Calculated properties

* Hf7ZrC3N5 (space group P3m1): MS-B86bl density of states within about 0.4 eV of the Fermi level 0.261 states/eV per atom
* monoclinic CoNi4Cu2 (space group C2/m): HSE06 (remark: doubtful: the cell isn't fully relaxed) density of states within about 0.4 eV of the Fermi level 0.280 states/eV per atom, spin polarisation near the Fermi level -25.93 %, largest spin moment on one atom 2.151 μB, energy of mixing from Co5Cu2 and Ni5Cu2 in the C2/m structure -3.647 meV/atom
* HfTaSeS3 (space group Pm): HSE06 density of states within about 0.4 eV of the Fermi level 0.296 states/eV per atom
* tetragonal ScCoAl5 (space group P4/mmm), neutral aluminum vacancy (12-fold site), 28-atom cell: r²SCAN density of states within about 0.4 eV of the Fermi level 0.357 states/eV per atom
* hexagonal GeSi2C2Sn (space group P63mc), antimony-on-tin substitution, 1 in 8: PBEsol density of states within about 0.4 eV of the Fermi level 0.207 states/eV per atom
* monoclinic HfTiSe3Te (space group P21/m), antimony-on-titanium substitution, 1 in 4: r²SCAN (remark: doubtful: the average over energy may be far from the value at the Fermi level itself, and can even change the other way) density of states within about 0.4 eV of the Fermi level 0.201 states/eV per atom
* Ta2VC2Si (space group I4mm): r2SCAN+SOC density of states within about 0.4 eV of the Fermi level 0.377 states/eV per atom
* Pd5AuCu2 (space group I4/mmm), neutral C interstitial, 32-atom cell: r2SCAN+rVV10+SOC density of states within about 0.4 eV of the Fermi level 0.707 states/eV per atom
* tetragonal LaScHfPt2 (space group I-4m2): HSE06 density of states within about 0.4 eV of the Fermi level 0.711 states/eV per atom, shear modulus (Hill average) 27.66 GPa, Young's modulus (Hill average) 76.73 GPa, elastic constant C11 179.3 GPa, elastic constant C12 71.70 GPa, elastic constant C13 90.76 GPa
* monoclinic La4PtSeS2 (space group P2/m): HSE06 density of states within about 0.4 eV of the Fermi level 0.509 states/eV per atom
* orthorhombic MoRu2Co (space group Pmm2): PBEsol density of states within about 0.4 eV of the Fermi level 0.920 states/eV per atom
* B2 MoW (space group Pm-3m), Pb substituting for Mo, 12.5% Pb: r²SCAN density of states within about 0.4 eV of the Fermi level 0.510 states/eV per atom
* orthorhombic V2P (space group Pnma), niobium-on-vanadium substitution (13-fold site), 6.25% Nb: r2SCAN-L density of states within about 0.4 eV of the Fermi level 0.800 states/eV per atom
* VCrIrSi (space group F-43m), In substituting for Si, 25% In: AM05 density of states within about 0.4 eV of the Fermi level 0.673 states/eV per atom
* IrCoNi2Al4 (space group I4mm), neutral Al vacancy (site 1 of 2), 32-atom cell: HSE12s density of states within about 0.4 eV of the Fermi level 0.243 states/eV per atom
* D022 VAl3 (space group I4/mmm), gallium-on-aluminum substitution (site 1 of 2), 1 in 27: BEEF-vdW density of states within about 0.4 eV of the Fermi level 0.295 states/eV per atom